{"compound": "yttrium indium nitride (Y2InN3)", "space_group": "P-3m1", "system": "at 5 GPa", "method": "PBEsol", "atomic volume [Å³ per atom]": 13.3}